First-principles data

monoclinic CaY3Ru (C2/m, monoclinic)
functional: r²SCAN
Fermi-level DOS projected onto Ca 3d orbitals (per eV per Ca atom): 0.55
Fermi-level DOS projected onto Y 4d orbitals (per eV per Y atom): 0.71
Fermi-level DOS projected onto Ru 4d orbitals (per eV per Ru atom): 0.33

rhombohedral Ta3V8Pt (R3m, rhombohedral)
functional: r²SCAN
Fermi-level DOS projected onto Ta 5d orbitals (per eV per Ta atom): 0.76
Fermi-level DOS projected onto V 3d orbitals (per eV per V atom): 0.85
Fermi-level DOS projected onto Pt 5d orbitals (per eV per Pt atom): 0.61

orthorhombic Ca6CuZn5 (Cmmm, orthorhombic)
functional: r²SCAN
Fermi-level DOS projected onto Ca 3d orbitals (per eV per Ca atom): 0.62
Fermi-level DOS projected onto Cu 3d orbitals (per eV per Cu atom): 0.070
Fermi-level DOS projected onto Zn 3d orbitals (per eV per Zn atom): 0.005

MnNiSi2 (P21)
functional: r²SCAN
Fermi-level DOS projected onto Mn 3d orbitals (per eV per Mn atom): 0.36
Fermi-level DOS projected onto Ni 3d orbitals (per eV per Ni atom): 0.16
Fermi-level DOS projected onto Si 3p orbitals (per eV per Si atom): 0.061

CrMoS4 (P-6m2)
functional: r2SCAN+rVV10
Fermi-level DOS projected onto Cr 3d orbitals (per eV per Cr atom): 0.21
Fermi-level DOS projected onto Mo 4d orbitals (per eV per Mo atom): 0.028
Fermi-level DOS projected onto S 3p orbitals (per eV per S atom): 0.034

La2Rh3AuSn4 (P-4m2)
functional: r²SCAN
Fermi-level DOS projected onto La 5d orbitals (per eV per La atom): 0.85
Fermi-level DOS projected onto La 4f orbitals (per eV per La atom): 0.10
Fermi-level DOS projected onto Rh 4d orbitals (per eV per Rh atom): 0.66
Fermi-level DOS projected onto Au 5d orbitals (per eV per Au atom): 0.13
Fermi-level DOS projected onto Sn 5s orbitals (per eV per Sn atom): 0.044
Fermi-level DOS projected onto Sn 5p orbitals (per eV per Sn atom): 0.48

ScZr2Ag (P4mm)
functional: r²SCAN
Fermi-level DOS projected onto Sc 3d orbitals (per eV per Sc atom): 0.90
Fermi-level DOS projected onto Zr 4d orbitals (per eV per Zr atom): 0.71
Fermi-level DOS projected onto Ag 4d orbitals (per eV per Ag atom): 0.039

tetragonal YNi4B2 (P4_2/mnm, tetragonal)
functional: r²SCAN
Fermi-level DOS projected onto Y 4d orbitals (per eV per Y atom): 0.35
Fermi-level DOS projected onto Ni 3d orbitals (per eV per Ni atom): 0.50
Fermi-level DOS projected onto B 2p orbitals (per eV per B atom): 0.29

tetragonal Mo2Pd9Cu (P4/mmm, tetragonal)
functional: r²SCAN
Fermi-level DOS projected onto Mo 4d orbitals (per eV per Mo atom): 1.48
Fermi-level DOS projected onto Pd 4d orbitals (per eV per Pd atom): 0.27
Fermi-level DOS projected onto Cu 3d orbitals (per eV per Cu atom): 0.25

orthorhombic Nd2Cu2Cd (Cmmm, orthorhombic)
functional: r²SCAN
Fermi-level DOS projected onto Nd 5d orbitals (per eV per Nd atom): 1.34
Fermi-level DOS projected onto Cu 3d orbitals (per eV per Cu atom): 0.065
Fermi-level DOS projected onto Cd 4d orbitals (per eV per Cd atom): 0.013

monoclinic ZrTi5C6 (C2/m, monoclinic)
functional: r²SCAN
Fermi-level DOS projected onto Zr 4d orbitals (per eV per Zr atom): 0.090
Fermi-level DOS projected onto Ti 3d orbitals (per eV per Ti atom): 0.12
Fermi-level DOS projected onto C 2p orbitals (per eV per C atom): 0.14

Ru2Sb3Te (Pm)
functional: r²SCAN
Fermi-level DOS projected onto Ru 4d orbitals (per eV per Ru atom): 0.30
Fermi-level DOS projected onto Sb 5s orbitals (per eV per Sb atom): 0.011
Fermi-level DOS projected onto Sb 5p orbitals (per eV per Sb atom): 0.11
Fermi-level DOS projected onto Te 5s orbitals (per eV per Te atom): 0.013
Fermi-level DOS projected onto Te 5p orbitals (per eV per Te atom): 0.14